[PBEsol] 2H-AgAlO2, chlorine at the oxygen position (Cl_O), 1 in 16: unit-cell parameter a = 2.897 Å, lattice parameter c = 12.69 Å, average of the 4 shortest interatomic distances from the doping site = 2.324 Å, per-atom volume change ΔV/V_0 = 5.241 %
[r2SCAN] W4MoN5 (Amm2), Zr substituting for W (site 3 of 4), 25% Zr: unit-cell parameter a = 2.884 Å, b-axis length = 2.892 Å, lattice parameter c = 25.20 Å, average of the 6 shortest interatomic distances from the doping site = 2.278 Å, per-atom volume change ΔV/V_0 = 3.383 %